Relaxed structures from a DFT study of these cases:
- an N vacancy with added 2 H near the interface of Si3N4 on the polar faces of GaN
- an N vacancy near the interface of Si3N4 on the polar faces of GaN

They can include metastable forms and reference structures, such as a clean host or a free molecule. Learned potentials proposed many of the starting structures, and made any amorphous part.

A periodic cell (Ga75H23N145Si50, net moment 1 μB), relaxed in r2SCAN:
293
Lattice="11.4786 0 0 -0.4415 11.4701 0 -0.2932 -0.2245 23.9293" pbc="T T T"
H 7.293 10.318 0.013
N 10.161 1.213 0.385
N 0.074 6.602 0.523
N 0.798 3.477 0.674
N 9.213 4.418 0.674
N 1.754 0.458 0.75
N 7.032 1.979 0.786
N 6.208 5.021 0.776
N 3.093 5.767 0.796
N 2.21 8.853 0.804
N 10.584 9.641 0.753
N 4.336 11.087 0.799
N 3.987 2.732 0.917
N 8.345 7.381 0.916
N 5.292 8.084 0.882
N 7.441 10.412 1.004
Ga 8.782 2.494 1.243
Ga 0.414 1.642 1.301
Ga 10.175 7.847 1.336
Ga 0.884 10.21 1.343
Ga 9.26 10.97 1.305
Ga 2.577 3.982 1.407
Ga 11.008 4.823 1.365
Ga 4.857 6.28 1.431
Ga 1.759 7.072 1.377
Ga 6.566 0.29 1.455
Ga 3.424 0.906 1.457
Ga 5.812 3.21 1.485
Ga 7.925 5.592 1.485
Ga 3.951 9.344 1.502
Ga 7.035 8.629 1.558
N 0.388 1.731 3.288
N 8.828 2.506 3.26
N 2.593 4.014 3.335
N 11.011 4.813 3.29
N 1.737 7.077 3.314
N 10.146 7.847 3.294
N 0.851 10.131 3.318
N 9.249 10.935 3.282
N 6.562 0.205 3.401
N 3.5 0.954 3.398
N 5.708 3.276 3.41
N 7.913 5.563 3.392
N 4.822 6.309 3.357
N 3.937 9.366 3.41
N 7.025 8.612 3.457
Ga 1.708 0.452 3.984
Ga 10.124 1.235 3.978
Ga 7.059 1.994 3.989
Ga 3.933 2.743 4.015
Ga 0.829 3.495 3.977
Ga 9.25 4.264 3.977
Ga 6.144 5.045 4.042
Ga 3.044 5.794 4
Ga -0.027 6.584 3.992
Ga 8.39 7.35 4.024
Ga 2.147 8.87 4.011
Ga 10.566 9.652 3.962
Ga 7.486 10.431 4.01
Ga 5.253 8.088 4.059
Ga 4.373 11.165 4.059
N 1.71 0.458 5.95
N 10.118 1.224 5.943
N 7.031 1.988 5.946
N 0.836 3.506 5.93
N 9.241 4.276 5.927
N 3.042 5.801 5.941
N -0.04 6.578 5.937
N 10.555 9.649 5.922
N 3.921 2.75 5.962
N 6.136 5.045 5.969
N 8.367 7.35 5.958
N 5.245 8.093 5.985
N 2.148 8.873 5.953
N 7.474 10.415 5.957
N 4.364 11.162 5.997
Ga 6.581 0.209 6.609
Ga 3.465 0.97 6.618
Ga 0.4 1.73 6.621
Ga 8.791 2.493 6.59
Ga 5.693 3.248 6.595
Ga 2.594 4.019 6.605
Ga 11.005 4.786 6.584
Ga 7.913 5.557 6.568
Ga 4.802 6.304 6.611
Ga 1.728 7.086 6.591
Ga 10.13 7.88 6.594
Ga 7.024 8.627 6.581
Ga 3.911 9.373 6.61
Ga 0.829 10.154 6.619
Ga 9.239 10.912 6.606
N 8.772 2.499 8.541
N 5.677 3.241 8.544
N 11.007 4.792 8.536
N 7.893 5.568 8.503
N 1.728 7.091 8.53
N 10.123 7.907 8.543
N 7.005 8.63 8.521
N 3.902 9.36 8.548
N 6.558 0.196 8.566
N 3.458 0.973 8.574
N 0.401 1.731 8.595
N 2.588 4.021 8.559
N 4.796 6.292 8.551
N 0.831 10.154 8.59
N 9.227 10.911 8.568
Ga 9.219 4.303 9.128
Ga -0.044 6.603 9.138
Ga 8.347 7.359 9.12
Ga 5.243 8.087 9.145
Ga 10.099 1.229 9.198
Ga 7.004 1.982 9.192
Ga 3.909 2.754 9.221
Ga 0.843 3.516 9.245
Ga 6.14 5.021 9.16
Ga 3.021 5.803 9.203
Ga 2.143 8.862 9.223
Ga 7.455 10.4 9.191
Ga 4.328 11.145 9.177
Ga 1.72 0.448 9.286
Ga 10.558 9.682 9.282
N 8.346 7.383 11.036
N 10.068 1.245 11.141
N 9.202 4.343 11.053
N 6.145 4.989 11.111
N 3.005 5.803 11.149
N -0.058 6.638 11.058
N 5.245 8.048 11.081
N 4.278 11.096 11.115
N 6.995 1.962 11.164
N 3.901 2.762 11.179
N 0.83 3.53 11.243
N 2.147 8.836 11.18
N 7.431 10.396 11.16
N 1.728 0.436 11.277
N 10.56 9.747 11.318
Ga 6.478 0.155 11.721
Ga 8.776 2.567 11.699
Ga 10.962 4.871 11.653
Ga 7.874 5.627 11.711
Ga 4.798 6.251 11.707
Ga 10.092 7.904 11.73
Ga 6.997 8.59 11.705
Ga 5.674 3.224 11.784
Ga 1.675 7.055 11.817
Ga 3.931 9.284 11.752
Ga 3.502 0.971 11.863
Ga 0.354 1.714 11.857
Ga 2.603 4.054 11.928
Ga 9.129 11.001 11.869
Ga 0.929 10.109 12.01
H 0.208 1.525 13.396
H 3.83 1.151 13.464
N 6.078 -0.026 13.551
N 8.926 2.954 13.554
N 10.782 5.205 13.586
N 8.07 5.779 13.631
N 4.997 6.095 13.608
N 9.983 7.825 13.63
N 6.965 8.28 13.596
N 1.389 7.134 13.739
N 4.044 8.677 13.747
N 2.939 4.261 13.809
N 8.995 -0.001 13.945
N 5.561 3.137 13.873
H -0.026 4.541 14.004
N 1.563 9.826 13.964
H 6.531 3.374 14.112
Si 9.136 4.576 14.079
Si 8.385 7.422 14.145
H 4.255 9.615 14.123
Si 5.476 7.605 14.194
Si -0.231 6.842 14.258
H 0.425 2.658 14.442
Si 4.542 4.642 14.363
Si 2.368 8.342 14.484
H 9.295 10.97 14.487
Si 5.535 1.312 14.556
Si 6.93 11.175 14.629
Si 8.796 1.715 14.711
N 0.53 3.394 15.147
N 7.211 1.373 15.277
Si 2.155 3.892 15.27
Si 0.881 10.602 15.254
N 1.495 0.808 15.533
N 9.188 4.333 15.749
N 10.652 10.637 15.664
N 4.612 0.44 15.916
N 10.066 1.837 15.906
N 3.33 2.723 15.876
N 5.662 7.642 15.907
N 8.445 7.859 15.854
N 6.56 10.171 15.939
N -0.399 6.795 16.01
N 4.684 4.817 16.102
Si 10.595 3.458 16.166
N 2.774 8.049 16.176
Si -0.139 0.799 16.268
Si 2.988 1.164 16.324
H 9.037 5.128 16.355
N 1.936 5.251 16.39
Si 7.007 8.578 16.438
Si 9.789 7.589 16.883
Si 4.341 7.924 16.9
N 1.269 10.035 16.902
Si 5.231 10.856 16.922
Si 4.501 3.331 16.996
H 6.364 2.033 17.075
Si 0.49 5.758 17.143
Si 3.419 5.38 17.21
Si -0.385 10.194 17.287
N 11.066 4.211 17.604
Si 2.485 9.177 17.622
N 4.222 9.567 17.551
N 5.647 2.344 17.737
H 6.798 6.057 17.818
N 10.289 8.91 17.93
N -0.182 0.309 17.992
N 2.568 1.323 17.993
N 9.39 6.441 18.077
N 4.025 6.694 18.101
N 6.79 0.108 18.188
N 3.455 3.989 18.219
N 7.037 8.745 18.151
H 1.921 0.631 18.344
H 8.707 2.174 18.532
N 0.606 6.751 18.588
Si 7.913 6.01 18.775
Si 7.311 10.339 18.867
N 9.588 2.21 19.039
Si 2.656 2.713 18.993
Si 10.036 3.889 19.022
Si 5.865 1.268 19.169
N 8.343 4.442 19.305
Si 10.266 0.672 19.359
Si 10.559 6.512 19.357
N 2.071 8.893 19.37
N 8.916 10.644 19.453
Si 10.078 9.294 19.625
Si 6.46 8.114 19.72
Si 4.255 6.273 19.814
Si 1.595 7.29 19.947
N 4.888 -0.048 19.982
N 1.292 3.024 20.04
N 5.423 4.924 20.141
N 10.911 4.973 20.059
N 3.801 2.335 20.191
N 7.49 6.87 20.236
N 2.549 5.867 20.291
N 9.903 7.767 20.313
N 4.853 7.91 20.281
N 6.577 9.748 20.308
N 6.405 2.487 20.361
Si 7.125 4.05 20.411
Si 1.109 4.664 20.595
N -0.075 9.915 20.588
Si 1.657 10.128 20.645
N 2.046 0.415 20.765
Si 4.925 3.399 20.754
Si 4.724 9.732 20.803
Si 3.723 0.784 20.887
N 10.807 0.895 21.055
H -0.472 10.721 21.09
Si 0.886 1.674 21.162
Si 8.693 7.372 21.457
N 0.708 7.343 21.577
H 0.143 8.193 21.558
N 3.093 9.905 21.709
Si 7.207 10.061 21.906
N 8.248 0.259 22.143
N 7.387 4.373 22.136
N 0.764 4.744 22.307
N 8.189 8.741 22.302
Si 9.679 1.235 22.443
N 4.711 3.699 22.44
N 9.56 6.033 22.362
N 5.495 10.068 22.413
H 7.445 0.786 22.505
N 4.209 0.95 22.527
N 9.937 3.02 22.45
H 2.42 2.742 22.646
Si -0.156 6.191 22.638
H 5.55 6.2 22.596
Si 8.949 4.418 22.828
Si 0.212 3.195 22.852
Si 5.905 4.807 22.951
Si 4.067 10.806 22.985
Si 3.778 2.462 23.138
H 2.772 5.519 23.702
H 1.982 8.634 23.711
H 10.208 9.405 23.661
H 7.989 7.306 23.834
H 5.049 7.938 23.793

A periodic cell (Ga75H23N145Si50, net moment 1 μB), relaxed in r2SCAN:
293
Lattice="11.4786 0 0 -0.4415 11.4701 0 -0.2932 -0.2245 23.9293" pbc="T T T"
H 7.276 10.302 0.018
N 10.16 1.219 0.381
N 0.066 6.614 0.514
N 0.802 3.483 0.668
N 9.207 4.419 0.679
N 3.058 5.747 0.738
N 1.749 0.457 0.752
N 7.029 1.974 0.788
N 6.196 5.017 0.779
N 2.2 8.851 0.813
N 10.577 9.643 0.759
N 4.331 11.084 0.804
N 3.984 2.727 0.922
N 8.341 7.379 0.92
N 5.279 8.072 0.887
N 7.433 10.402 1.008
Ga 0.419 1.644 1.315
Ga 8.773 2.492 1.257
Ga 0.885 10.204 1.349
Ga 9.251 10.968 1.309
Ga 2.614 4.049 1.411
Ga 11.007 4.826 1.369
Ga 4.757 6.253 1.387
Ga 1.815 7.024 1.35
Ga 10.17 7.852 1.351
Ga 6.561 0.284 1.462
Ga 3.419 0.91 1.463
Ga 5.806 3.209 1.488
Ga 7.901 5.594 1.489
Ga 3.943 9.333 1.505
Ga 7.013 8.614 1.562
N 0.382 1.73 3.293
N 8.823 2.505 3.267
N 11.008 4.813 3.291
N 1.725 7.082 3.319
N 10.14 7.847 3.301
N 0.846 10.133 3.324
N 9.243 10.934 3.285
N 6.558 0.203 3.406
N 3.496 0.949 3.404
N 5.705 3.272 3.414
N 2.589 3.999 3.356
N 7.909 5.561 3.395
N 4.82 6.307 3.354
N 3.932 9.363 3.415
N 7.02 8.61 3.462
Ga 1.705 0.451 3.988
Ga 10.119 1.234 3.982
Ga 7.052 1.993 3.994
Ga 3.928 2.74 4.019
Ga 0.83 3.494 3.98
Ga 9.247 4.266 3.978
Ga 6.131 5.049 4.036
Ga 3.04 5.795 3.983
Ga -0.024 6.587 3.992
Ga 8.383 7.347 4.026
Ga 2.141 8.862 4.009
Ga 10.563 9.652 3.966
Ga 7.479 10.426 4.011
Ga 5.245 8.075 4.055
Ga 4.368 11.158 4.061
N 10.115 1.222 5.947
N 0.831 3.504 5.936
N 9.238 4.275 5.93
N 3.038 5.8 5.939
N -0.045 6.576 5.94
N 10.552 9.648 5.926
N 1.707 0.457 5.955
N 7.029 1.986 5.951
N 3.92 2.746 5.97
N 6.134 5.042 5.97
N 8.364 7.348 5.961
N 5.242 8.091 5.986
N 2.144 8.873 5.957
N 7.472 10.413 5.961
N 4.361 11.16 6.001
Ga 6.578 0.206 6.61
Ga 3.464 0.968 6.621
Ga 0.397 1.729 6.624
Ga 8.789 2.492 6.591
Ga 5.691 3.247 6.595
Ga 2.592 4.02 6.601
Ga 11.002 4.785 6.586
Ga 7.908 5.555 6.568
Ga 4.797 6.301 6.607
Ga 1.726 7.083 6.588
Ga 10.127 7.877 6.595
Ga 7.02 8.624 6.58
Ga 3.908 9.369 6.609
Ga 0.827 10.151 6.621
Ga 9.236 10.91 6.607
N 8.772 2.497 8.545
N 5.677 3.239 8.549
N 11.005 4.791 8.541
N 7.892 5.566 8.505
N 1.727 7.089 8.532
N 10.122 7.905 8.547
N 7.005 8.627 8.524
N 6.558 0.194 8.57
N 3.457 0.971 8.579
N 0.401 1.728 8.6
N 2.587 4.019 8.56
N 4.795 6.29 8.552
N 3.901 9.357 8.55
N 0.83 10.153 8.594
N 9.226 10.91 8.571
Ga 9.218 4.301 9.13
Ga -0.045 6.602 9.138
Ga 8.346 7.356 9.121
Ga 5.242 8.084 9.144
Ga 10.098 1.227 9.2
Ga 7.003 1.98 9.193
Ga 3.908 2.753 9.22
Ga 0.842 3.515 9.244
Ga 6.139 5.02 9.159
Ga 3.02 5.801 9.201
Ga 2.143 8.859 9.222
Ga 7.455 10.396 9.19
Ga 4.327 11.142 9.175
Ga 1.719 0.447 9.288
Ga 10.558 9.68 9.281
N 8.348 7.379 11.04
N 10.069 1.243 11.144
N 9.202 4.34 11.057
N 6.146 4.988 11.112
N -0.057 6.636 11.062
N 5.247 8.047 11.083
N 4.279 11.094 11.117
N 6.996 1.959 11.167
N 3.902 2.762 11.182
N 0.83 3.529 11.246
N 3.006 5.801 11.151
N 2.148 8.833 11.183
N 7.434 10.392 11.161
N 1.731 0.436 11.287
N 10.561 9.745 11.321
Ga 6.482 0.15 11.719
Ga 8.777 2.564 11.702
Ga 10.963 4.869 11.654
Ga 7.875 5.624 11.714
Ga 4.799 6.249 11.705
Ga 10.093 7.902 11.732
Ga 6.999 8.587 11.707
Ga 5.677 3.225 11.783
Ga 1.676 7.053 11.817
Ga 3.932 9.282 11.751
Ga 3.508 0.971 11.856
Ga 0.354 1.715 11.861
Ga 2.602 4.053 11.927
Ga 9.131 10.998 11.867
Ga 0.93 10.107 12.009
H 0.205 1.533 13.401
N 6.08 -0.045 13.547
H 3.877 1.162 13.475
N 8.929 2.951 13.56
N 10.785 5.2 13.591
N 8.072 5.775 13.636
N 4.996 6.093 13.608
N 9.985 7.821 13.635
N 6.968 8.275 13.601
N 1.392 7.13 13.743
N 2.937 4.256 13.811
N 4.046 8.673 13.751
N 8.994 -0.002 13.95
N 5.562 3.139 13.869
H -0.022 4.538 14.007
N 1.566 9.821 13.967
H 6.531 3.371 14.113
Si 9.139 4.571 14.085
Si 8.388 7.416 14.148
H 4.259 9.613 14.123
Si 5.478 7.601 14.194
Si -0.228 6.838 14.26
Si 4.544 4.638 14.358
Si 5.516 1.299 14.534
H 0.418 2.659 14.453
Si 2.372 8.338 14.485
H 9.295 10.967 14.487
Si 6.929 11.173 14.629
Si 8.79 1.712 14.714
N 0.53 3.389 15.164
N 7.201 1.369 15.269
Si 2.156 3.887 15.272
Si 0.882 10.597 15.254
N 1.494 0.804 15.532
N 10.652 10.631 15.668
N 9.192 4.333 15.757
N 4.609 0.429 15.913
N 10.061 1.834 15.914
N 3.332 2.716 15.876
N 5.665 7.635 15.91
N 8.449 7.851 15.862
N 6.563 10.166 15.94
N -0.395 6.791 16.016
N 4.687 4.813 16.099
Si 10.593 3.454 16.179
N 2.776 8.044 16.181
Si -0.141 0.795 16.267
Si 2.99 1.155 16.318
H 9.037 5.13 16.358
N 1.938 5.246 16.397
Si 7.009 8.575 16.438
Si 9.793 7.583 16.889
Si 4.345 7.92 16.902
N 1.271 10.033 16.904
Si 5.233 10.852 16.919
Si 4.508 3.325 16.988
H 6.365 2.022 17.064
Si 0.493 5.756 17.145
Si 3.426 5.373 17.208
Si -0.382 10.191 17.289
N 11.068 4.211 17.622
Si 2.49 9.176 17.618
N 4.226 9.562 17.554
N 5.652 2.338 17.73
H 6.812 6.039 17.817
N 10.298 8.904 17.937
N -0.179 0.306 17.993
N 2.572 1.311 17.988
N 9.4 6.436 18.09
N 4.028 6.687 18.104
N 6.793 0.105 18.186
N 3.463 3.982 18.217
N 7.04 8.742 18.152
H 1.918 0.624 18.337
H 8.708 2.178 18.542
N 0.611 6.737 18.6
Si 7.92 6.006 18.782
Si 7.313 10.337 18.866
N 9.592 2.208 19.045
Si 2.677 2.697 18.983
Si 10.044 3.883 19.04
Si 5.868 1.266 19.166
N 8.364 4.447 19.331
Si 10.268 0.667 19.358
Si 10.565 6.509 19.372
N 2.071 8.892 19.37
N 8.918 10.64 19.456
Si 10.081 9.292 19.628
Si 6.458 8.117 19.719
Si 4.275 6.269 19.813
Si 1.601 7.296 19.945
N 4.892 -0.052 19.981
N 1.314 3.021 20.036
N 5.432 4.917 20.135
N 10.936 4.964 20.097
N 3.82 2.324 20.18
N 7.487 6.872 20.235
N 2.55 5.86 20.288
N 9.906 7.765 20.321
N 4.854 7.907 20.282
N 6.578 9.748 20.308
N 6.42 2.482 20.354
Si 7.136 4.044 20.424
Si 1.15 4.672 20.523
N -0.071 9.911 20.596
Si 1.662 10.129 20.646
N 2.049 0.417 20.754
Si 4.938 3.389 20.753
Si 4.726 9.737 20.805
Si 3.729 0.779 20.89
N 10.812 0.897 21.053
H -0.469 10.713 21.102
Si 0.892 1.667 21.152
Si 8.68 7.38 21.453
N 0.708 7.348 21.58
H 0.173 8.221 21.557
N 3.094 9.91 21.706
Si 7.203 10.069 21.909
N 8.249 0.267 22.14
N 7.385 4.368 22.144
N 0.826 4.765 22.32
N 8.188 8.748 22.298
N 9.955 3.041 22.439
N 4.722 3.683 22.43
N 9.552 6.031 22.352
N 5.493 10.079 22.411
H 7.453 0.789 22.524
N 4.193 0.951 22.53
Si 9.684 1.228 22.451
H 2.421 2.76 22.644
H 5.559 6.197 22.587
Si -0.206 6.265 22.656
Si 8.938 4.418 22.845
Si 0.199 3.133 22.878
H 1.693 4.96 22.872
Si 5.892 4.807 22.963
Si 4.063 10.81 22.994
Si 3.78 2.469 23.15
H 1.983 8.63 23.721
H 10.205 9.407 23.668
H 7.981 7.305 23.84
H 5.027 7.927 23.798

A periodic cell (Ga75H23N145Si50, charge +2, net moment 1 μB), relaxed in r2SCAN:
293
Lattice="11.4786 0 0 -0.4415 11.4701 0 -0.2932 -0.2245 23.9293" pbc="T T T"
N 10.224 1.173 0.325
N 6.467 2.025 0.459
N 0.068 6.602 0.527
N 1.738 0.449 0.747
N 0.787 3.489 0.677
N 9.214 4.441 0.674
N 6.208 5.07 0.793
N 3.09 5.79 0.794
N 2.179 8.848 0.816
N 10.561 9.649 0.762
N 4.28 11.05 0.78
N 3.958 2.751 0.876
N 8.331 7.419 0.914
N 5.279 8.115 0.88
N 7.405 10.481 0.985
Ga 8.781 2.481 1.236
Ga 0.418 1.643 1.294
Ga 10.166 7.862 1.338
Ga 9.242 10.999 1.296
Ga 6.484 0.319 1.408
Ga 3.385 0.915 1.449
Ga 2.572 3.981 1.352
Ga 11.004 4.833 1.371
Ga 4.842 6.333 1.444
Ga 1.736 7.078 1.4
Ga 0.861 10.213 1.352
Ga 7.948 5.631 1.5
Ga 7.021 8.679 1.545
Ga 3.912 9.339 1.521
Ga 5.737 3.354 1.656
N 6.543 0.266 3.349
N 0.373 1.747 3.28
N 8.802 2.542 3.304
N 2.591 4.028 3.299
N 11.002 4.832 3.292
N 1.728 7.09 3.327
N 10.14 7.864 3.294
N 0.839 10.143 3.324
N 9.238 10.958 3.274
N 3.484 0.974 3.39
N 7.908 5.596 3.4
N 4.816 6.332 3.361
N 7.013 8.649 3.444
N 3.923 9.385 3.42
N 5.706 3.311 3.5
Ga 1.692 0.465 3.986
Ga 10.112 1.256 3.984
Ga 7.064 2.01 4.038
Ga 3.895 2.755 4.034
Ga 0.824 3.511 3.967
Ga 9.244 4.296 3.999
Ga 3.035 5.802 4.001
Ga -0.038 6.602 4.004
Ga 8.381 7.388 4.027
Ga 2.133 8.886 4.025
Ga 10.553 9.672 3.964
Ga 7.47 10.47 3.99
Ga 6.149 5.105 4.087
Ga 5.246 8.118 4.067
Ga 4.36 11.192 4.052
N 1.701 0.472 5.946
N 10.111 1.242 5.943
N 0.831 3.523 5.919
N 9.234 4.302 5.94
N 3.036 5.814 5.937
N -0.049 6.595 5.939
N 10.543 9.667 5.917
N 7.46 10.441 5.936
N 7.022 2.003 5.968
N 3.909 2.767 5.966
N 6.132 5.07 5.993
N 8.359 7.375 5.955
N 5.238 8.111 5.984
N 2.138 8.888 5.958
N 4.359 11.181 5.985
Ga 6.57 0.221 6.623
Ga 3.457 0.982 6.623
Ga 0.394 1.747 6.623
Ga 8.789 2.513 6.601
Ga 5.681 3.267 6.608
Ga 2.583 4.035 6.615
Ga 11.003 4.802 6.592
Ga 7.912 5.584 6.587
Ga 4.79 6.326 6.626
Ga 1.721 7.1 6.597
Ga 10.123 7.899 6.6
Ga 7.017 8.652 6.581
Ga 3.904 9.391 6.611
Ga 0.817 10.169 6.623
Ga 9.227 10.929 6.606
N 8.769 2.51 8.543
N 5.672 3.252 8.547
N 11.006 4.801 8.536
N 7.891 5.582 8.511
N 1.725 7.099 8.529
N 10.12 7.917 8.543
N 7.002 8.643 8.517
N 3.898 9.371 8.543
N 6.553 0.205 8.568
N 3.454 0.981 8.57
N 0.398 1.741 8.59
N 2.583 4.03 8.559
N 4.79 6.304 8.555
N 0.825 10.163 8.586
N 9.22 10.921 8.561
Ga 9.217 4.313 9.134
Ga -0.048 6.612 9.142
Ga 8.343 7.373 9.127
Ga 5.239 8.099 9.149
Ga 10.095 1.237 9.199
Ga 7 1.991 9.196
Ga 3.904 2.762 9.227
Ga 6.136 5.032 9.167
Ga 3.016 5.811 9.211
Ga 2.14 8.871 9.223
Ga 7.452 10.409 9.197
Ga 4.322 11.153 9.183
Ga 1.716 0.456 9.286
Ga 0.839 3.524 9.251
Ga 10.553 9.693 9.285
N 8.345 7.388 11.038
N 10.067 1.248 11.137
N 9.201 4.345 11.053
N 6.143 4.992 11.111
N -0.06 6.641 11.057
N 5.244 8.052 11.081
N 4.276 11.1 11.114
N 6.993 1.965 11.161
N 3.898 2.764 11.178
N 0.829 3.532 11.242
N 3.003 5.805 11.151
N 2.145 8.839 11.176
N 7.43 10.4 11.159
N 1.724 0.438 11.268
N 10.556 9.751 11.314
Ga 6.476 0.158 11.721
Ga 8.775 2.568 11.699
Ga 10.961 4.874 11.655
Ga 7.873 5.63 11.713
Ga 4.796 6.253 11.71
Ga 10.092 7.907 11.733
Ga 6.996 8.594 11.709
Ga 5.672 3.225 11.784
Ga 1.673 7.057 11.816
Ga 3.93 9.287 11.754
Ga 3.496 0.973 11.865
Ga 0.352 1.716 11.857
Ga 2.602 4.055 11.932
Ga 9.126 11.005 11.871
Ga 0.929 10.111 12.006
H 0.212 1.51 13.394
H 3.806 1.137 13.459
N 6.083 -0.03 13.55
N 8.928 2.946 13.553
N 10.785 5.197 13.585
N 8.073 5.774 13.628
N 4.999 6.087 13.609
N 9.989 7.82 13.631
N 6.969 8.277 13.597
N 1.394 7.126 13.737
N 4.048 8.672 13.745
N 2.947 4.247 13.812
N 9.002 -0.012 13.935
N 5.569 3.126 13.873
H -0.022 4.533 14.002
N 1.565 9.822 13.955
H 6.54 3.365 14.107
Si 9.138 4.569 14.078
Si 8.39 7.415 14.141
H 4.259 9.61 14.122
Si 5.48 7.598 14.191
Si -0.226 6.833 14.257
H 0.427 2.651 14.441
Si 4.551 4.632 14.364
Si 2.372 8.336 14.477
H 9.303 10.961 14.479
Si 5.556 1.306 14.561
Si 6.938 11.16 14.623
Si 8.803 1.706 14.709
N 0.535 3.384 15.148
Si 0.885 10.596 15.246
N 7.223 1.358 15.283
Si 2.16 3.876 15.27
N 1.502 0.802 15.537
N 9.191 4.324 15.748
N 10.656 10.629 15.661
N 4.624 0.433 15.92
N 10.068 1.826 15.909
N 3.339 2.71 15.886
N 5.668 7.626 15.906
N 8.452 7.844 15.852
N 6.568 10.154 15.935
N -0.391 6.779 16.011
N 4.698 4.8 16.107
Si 10.598 3.448 16.162
N 2.78 8.038 16.173
Si -0.134 0.79 16.268
Si 2.996 1.149 16.324
H 9.042 5.122 16.352
N 1.943 5.229 16.401
Si 7.015 8.561 16.431
Si 9.796 7.573 16.877
Si 4.348 7.912 16.894
N 1.275 10.027 16.894
Si 5.237 10.835 16.91
Si 4.514 3.313 16.999
H 6.379 2.022 17.084
Si 0.494 5.741 17.142
Si 3.431 5.361 17.207
Si -0.38 10.181 17.279
N 11.064 4.195 17.608
Si 2.488 9.163 17.607
N 4.23 9.552 17.556
N 5.666 2.332 17.754
H 6.786 6.035 17.827
N 10.302 8.892 17.927
N -0.173 0.295 17.992
N 2.592 1.307 18.003
N 9.388 6.425 18.074
N 4.032 6.677 18.097
N 7.053 8.721 18.149
N 6.813 0.081 18.181
N 3.479 3.974 18.235
H 1.942 0.613 18.349
H 8.759 2.141 18.449
N 0.608 6.721 18.597
Si 7.914 5.995 18.769
Si 7.333 10.314 18.861
N 9.581 2.188 19.05
Si 2.634 2.709 18.981
Si 10.038 3.866 19.022
Si 5.9 1.223 19.151
N 8.334 4.422 19.31
Si 10.28 0.656 19.358
Si 10.554 6.497 19.352
N 2.071 8.871 19.357
N 8.929 10.626 19.458
Si 10.088 9.278 19.617
Si 6.466 8.094 19.711
Si 4.239 6.277 19.802
Si 1.593 7.276 19.945
N 4.891 -0.029 19.984
N 1.248 3.011 20.006
N 10.891 4.96 20.07
N 5.406 4.918 20.196
N 7.487 6.843 20.243
N 3.705 2.374 20.275
N 2.552 5.853 20.302
N 9.904 7.753 20.31
N 4.858 7.893 20.276
N 6.577 9.732 20.3
N 6.383 2.472 20.384
Si 7.124 4.048 20.417
Si 1.087 4.65 20.575
N -0.071 9.893 20.59
Si 1.657 10.098 20.624
N 2.057 0.384 20.75
Si 4.921 3.368 20.682
Si 4.728 9.71 20.781
Si 3.711 0.796 20.886
N 10.832 0.889 21.056
Si 0.914 1.653 21.144
H -0.463 10.697 21.096
Si 8.698 7.358 21.451
N 0.71 7.334 21.582
H 0.147 8.187 21.559
N 3.085 9.848 21.688
Si 7.208 10.032 21.899
N 8.264 0.234 22.122
N 7.391 4.343 22.158
H 7.442 0.802 22.335
N 0.793 4.735 22.304
N 8.187 8.716 22.309
Si 9.709 1.204 22.438
N 9.568 6.018 22.361
N 5.49 10.022 22.405
N 4.195 0.866 22.518
N 9.965 3.007 22.452
N 4.743 3.612 22.498
H 3.812 4.023 22.616
Si -0.147 6.186 22.638
H 5.463 6.172 22.569
Si 8.98 4.408 22.832
Si 0.234 3.193 22.859
Si 5.968 4.85 22.978
Si 4.029 10.697 22.964
Si 4.71 2.092 23.491
H 2.728 5.621 23.705
H 1.949 8.625 23.723
H 10.196 9.418 23.67
H 7.99 7.356 23.83
H 5.026 7.983 23.791
H 6.977 10.167 23.92
